First-principles data

Compound	Symmetry	System	Functional	Remark	Result
Nb1 Si6 Ti5	Immm, no. 71	germanium atom occupying a silicon lattice site (site 1 of 3), substituted fraction x = 1/12	optB88-vdW	-	density of states within about 0.4 eV of the Fermi energy 0.604 states/eV per atom
As2 Te5	C2/m, no. 12	-	DFT (r2SCAN)	-	density of states within about 0.4 eV of the Fermi energy 0.131 states/eV per atom
Sn5 Te7	P3̄m1, no. 164	-	SCAN+rVV10	-	density of states within about 0.4 eV of the Fermi energy 0.491 states/eV per atom
Mn1 N1	Fm3̄m, no. 225	bromine atom occupying a nitrogen lattice site, substituted fraction x = 1/16	hybrid DFT (HSE06)	not the ground state	density of states within about 0.4 eV of the Fermi energy 0.252 states/eV per atom; spin polarisation of the electronic states near the Fermi level 43.46 %; total spin moment m_s of the cell 60.82 Bohr magnetons; maximum spin magnetic moment on a single atom 3.633 Bohr magnetons
Ca5 Sr1 Zn6	C2/m, no. 12	neutral vacant zinc site (next to 7 Ca, 1 Sr and 6 Zn), calculated in a cell of 36 atoms	rev-vdW-DF2	-	density of states within about 0.4 eV of the Fermi energy 0.701 states/eV per atom
Hf4 Pd1 Pt1	P4/mmm, no. 123	titanium atom occupying a hafnium lattice site (next to 9 Hf, 1 Pd and 4 Pt), 12.5% Ti doping	DFT (PBEsol)	-	density of states within about 0.4 eV of the Fermi energy 0.620 states/eV per atom
Ge1 Ni2 P1 Y1	I4mm, no. 107	-	DFT (r2SCAN)	-	density of states within about 0.4 eV of the Fermi energy 0.493 states/eV per atom
Co1 O6 Rh1 Sr1	P312, no. 149	neutral vacant oxygen site, calculated in a cell of 27 atoms	r2SCAN-L	-	density of states within about 0.4 eV of the Fermi energy 0.520 states/eV per atom; spin polarisation of the electronic states near the Fermi level -31.42 %; total spin moment m_s of the cell 5.977 Bohr magnetons; maximum spin magnetic moment on a single atom 0.973 Bohr magnetons
Co3 Fe1 Ni8	P3̄1m, no. 162	-	HSE12s	-	density of states within about 0.4 eV of the Fermi energy 0.321 states/eV per atom; spin polarisation of the electronic states near the Fermi level -26.28 %; maximum spin magnetic moment on a single atom 3.447 Bohr magnetons
Co1 Ir3 La2 Si4	P4̄m2, no. 115	barium atom occupying a lanthanum lattice site, substituted fraction x = 1/6	vdW-DF2	-	density of states within about 0.4 eV of the Fermi energy 0.523 states/eV per atom
La2 Mo1 O5	I4/m, no. 87	antimony atom occupying a molybdenum lattice site, substituted fraction x = 1/4	DFT (PBEsol)	-	density of states within about 0.4 eV of the Fermi energy 0.278 states/eV per atom; spin polarisation of the electronic states near the Fermi level -11.76 %; total spin moment m_s of the cell 0.973 Bohr magnetons; maximum spin magnetic moment on a single atom 0.190 Bohr magnetons
Ca1 La1 Rh2	P4/mmm, no. 123	neutral rhodium-on-lanthanum antisite defect, calculated in a cell of 32 atoms	r2SCAN+SOC	-	density of states within about 0.4 eV of the Fermi energy 0.550 states/eV per atom